Relaxed structures from a DFT study of interstitial F at the (114)[1-10] symmetric tilt grain boundary in C11b WSi2

They can include metastable forms and reference structures, such as a clean host or a free molecule. Learned potentials proposed many of the starting structures, and made any amorphous part.

A slab (FSi96W48), relaxed in r2SCAN with the first 24 atoms held:
145
Lattice="6.8128 -5.9878 0 6.8128 5.9878 0 0 0 37.21" pbc="T T F"
Si 1.984 0.124 16.901
Si 6.526 0.124 16.901
Si 11.068 0.124 16.901
Si 6.538 -2.527 17.208
Si 4.267 3.461 17.208
Si 8.809 3.461 17.208
W 6.48 -5.102 17.763
W 4.209 0.886 17.763
W 8.751 0.886 17.763
Si 4.564 -1.54 18.155
Si 9.106 -1.54 18.155
Si 6.835 4.448 18.155
Si 7.688 -3.392 19.041
Si 5.416 2.596 19.041
Si 9.958 2.596 19.041
W 2.389 -0.975 19.374
W 6.931 -0.975 19.374
W 11.473 -0.975 19.374
Si 2.749 1.519 19.88
Si 7.291 1.519 19.88
Si 11.833 1.519 19.88
Si 4.812 -1.76 20.519
Si 9.355 -1.76 20.519
Si 7.083 4.228 20.519
F 11.653 1.407 5.686
Si 8.726 -0.09 6.497
Si 4.291 0.56 6.471
Si 9.108 -2.539 6.945
W 11.053 0.906 7.39
W 6.503 0.772 7.528
W 2.072 0.918 7.537
Si 1.928 -1.662 7.913
Si 11.102 -1.546 7.887
Si 6.534 -1.695 7.952
Si 8.808 1.831 8.177
Si 6.588 -4.152 8.263
Si 4.279 1.884 8.394
W 4.258 -0.744 8.916
W 6.541 5.264 8.92
W 8.808 -0.813 8.983
Si 4.256 -3.317 9.267
Si 6.578 2.694 9.257
Si 8.795 -3.338 9.38
Si 2.008 0.077 9.888
Si 6.543 0.068 9.903
Si 11.068 0.096 9.882
W 6.533 -2.497 10.407
W 4.275 3.5 10.395
W 8.816 3.507 10.382
Si 6.531 -5.04 10.836
Si 8.808 0.971 10.831
Si 4.278 0.933 10.86
Si 4.263 -1.639 11.338
Si 6.545 4.359 11.321
Si 8.816 -1.645 11.386
W 8.813 -4.196 11.879
W 6.54 1.797 11.867
W 11.08 1.801 11.867
Si 1.994 -0.774 12.35
Si 6.537 -0.773 12.364
Si 11.089 -0.76 12.351
Si 6.543 -3.35 12.848
Si 4.273 2.644 12.841
Si 8.811 2.64 12.836
W 4.268 0.078 13.334
W 8.81 0.08 13.337
W 13.357 0.076 13.335
Si 4.266 -2.495 13.856
Si 8.812 -2.497 13.866
Si 6.54 3.496 13.852
Si 2 0.919 14.337
Si 6.542 0.928 14.327
Si 11.086 0.924 14.328
W 1.998 -1.628 14.836
W 6.538 -1.628 14.84
W 11.081 -1.628 14.837
Si 6.547 -4.225 15.323
Si 4.278 1.764 15.322
Si 8.819 1.764 15.322
Si 4.257 -0.767 15.774
Si 8.8 -0.764 15.773
Si 6.528 5.221 15.773
W 4.295 -3.345 16.299
W 8.837 -3.346 16.302
W 6.566 2.644 16.298
W 7.211 -5.22 20.923
W 4.939 0.768 20.923
W 9.482 0.768 20.923
Si 7.104 -2.66 21.407
Si 4.833 3.327 21.408
Si 9.375 3.327 21.407
Si 2.624 -0.077 21.88
Si 7.166 -0.077 21.88
Si 11.708 -0.077 21.88
W 4.871 -3.505 22.367
W 9.413 -3.505 22.367
W 7.142 2.483 22.367
Si 4.888 -0.915 22.922
Si 9.43 -0.915 22.922
Si 7.159 5.073 22.922
Si 7.147 -4.354 23.365
Si 4.876 1.633 23.365
Si 9.418 1.633 23.365
W 2.62 -1.787 23.859
W 7.161 -1.788 23.859
W 4.891 4.2 23.859
Si 2.612 0.771 24.375
Si 7.154 0.771 24.375
Si 11.695 0.771 24.375
Si 4.887 -2.641 24.849
Si 9.429 -2.641 24.849
Si 7.158 3.347 24.849
W 0.344 -0.066 25.353
W 4.885 -0.066 25.353
W 9.427 -0.066 25.353
Si 7.157 -3.502 25.863
Si 4.886 2.486 25.863
Si 9.428 2.486 25.863
Si 2.615 -0.918 26.383
Si 7.157 -0.918 26.383
Si 11.699 -0.918 26.383
W 2.616 1.642 26.796
W 7.158 1.642 26.796
W 11.7 1.642 26.796
Si 4.888 -1.793 27.328
Si 9.43 -1.793 27.328
Si 7.159 4.195 27.328
Si 7.156 -5.173 27.926
Si 4.886 0.815 27.926
Si 9.427 0.815 27.926
W 7.159 -2.631 28.288
W 4.888 3.357 28.288
W 9.43 3.357 28.288
Si 2.615 0.111 28.947
Si 7.157 0.111 28.947
Si 11.699 0.111 28.947
Si 4.891 -3.528 29.289
Si 9.433 -3.528 29.289
Si 7.162 2.459 29.289
W 4.887 -1.058 29.692
W 9.428 -1.058 29.692
W 7.157 4.93 29.692
Si 2.616 -1.387 30.716
Si 7.158 -1.387 30.716
Si 11.7 -1.387 30.716
